DFT results

compound, space group, system, theory, remark, result
P2O3, P21, layer: kind 1 of 2, DFT-HSE06, -, computed monolayer band gap 5.37 eV
UTeO₅, Pbcm, -, DFT-HSE06, -, computed monolayer band gap 4.32 eV
CoSb₂O₃I₂, P1̄, -, DFT-HSE06, -, computed monolayer band gap 3.18 eV
C7H4AgNO2S2, P21/c, -, DFT-HSE06, -, computed monolayer band gap 2.62 eV
Ba₆IrAu, C2/m, -, r²SCAN+rVV10, -, computed monolayer band gap 0.00 eV
NaAg₂IrBr₈, P1̄, -, DFT-HSE06, -, computed monolayer band gap 0.98 eV
BiAlS₃, Ama2, -, DFT-HSE06, -, computed monolayer band gap 2.92 eV
Ce₂SeCl₂F₂, R3̄m, -, r²SCAN+rVV10, -, computed monolayer band gap 0.98 eV; computed monolayer direct band gap 0.99 eV
PtP2O6F2, P-3, -, r²SCAN+rVV10, -, computed monolayer band gap 3.03 eV; computed monolayer direct band gap 3.05 eV; computed single-layer band gap including spin-orbit interaction 2.98 eV
Dy(H₂PO₂)₃, C2/m, -, DFT-HSE06, 4f levels left out, computed monolayer band gap 6.55 eV
InOCl, Pmmn, -, DFT-HSE06, -, computed monolayer band gap 4.30 eV
MgSb₂F₁₂, P1̄, -, DFT-HSE06, -, computed monolayer band gap 7.33 eV
C₇H₄N₃OTl, P1̄, -, DFT-HSE06, -, computed monolayer band gap 2.88 eV
PdTiTe4, P2/m, -, r²SCAN+rVV10, -, computed monolayer band gap 0.00 eV
LaBrClF, R3m, -, DFT-HSE06, -, computed monolayer band gap 5.64 eV
CaAl₂(NH₂)₈, Pc, -, DFT-HSE06, -, computed monolayer band gap 4.36 eV